Simulation summary

We ran ωB97M-V//PBE0-D3(BJ) in PySCF on the gas-phase reaction TaF4(OSiMe3) → TaF4 + OSiMe3 (remark: not checked against measurements) and found that its BDE at 298 K is 517.6 kJ mol⁻¹.
When the dissociation of gaseous MoOCl⁺ into MoO and Cl⁺ is calculated with ωB97M-V//ωB97X-D3(BJ) (remark: not checked against measurements), the energy of dissociation at 0 K is 9.46 eV.
When a Zn atom (bonded to 4 O; 2.56 Å from the defect) at interstitial H (charge -1; as H on metal; nearest metals Ga at 1.7 Å, Zn at 1.8 Å, Zn at 2.6 Å, In at 3.0 Å and Ga at 3.1 Å) in amorphous InGaZnO4 quenched at 270 K/ps is calculated with r²SCAN (remark: such values missed their lab check; a learned potential made the glass; usually not the lowest form at this charge), the ⁶⁷Zn NMR quadrupolar coupling parameter C_Q is 15.6 MHz and the quadrupolar asymmetry is 0.63.
We ran HSE06 on A15 OsMo3 (Pm-3n) (crystal structure from r2SCAN) and found that its ρ₀ × λ, isotropic constant electron mean free path is 8.70 ×10⁻¹⁶ Ω m².